DFT results

Compound  Symmetry  experiment  Functional  Result
ZrTcGa  Imma  -  r²SCAN  crystallographic density D<sub>x</sub> 8.53 g/cm³; E<sub>hull</sub> (compound itself excluded from the hull) -4 meV/atom; Fermi-level density of states 0.60 per eV per atom
MgGeP<sub>2</sub> (magnesium germanium diphosphide)  #122  MgGeP2 (sphalerite, F-43m): density 2.92 g/cm³ (298 K, X-ray)  r²SCAN  crystallographic density D<sub>x</sub> 2.99 g/cm³; E<sub>hull</sub> (compound itself excluded from the hull) 4 meV/atom; crystal binding energy relative to isolated atoms 3.49 eV atom⁻¹
LiPd2Al  P4/mmm  -  r²SCAN  crystallographic density D<sub>x</sub> 7.59 g/cm³; crystal binding energy relative to isolated atoms 4.10 eV atom⁻¹; Fermi-level density of states 0.276 per eV per atom
Se6Br2  C2  -  r²SCAN+rVV10  crystallographic density D<sub>x</sub> 4.62 g/cm³; E<sub>hull</sub> (compound itself excluded from the hull) 31 meV/atom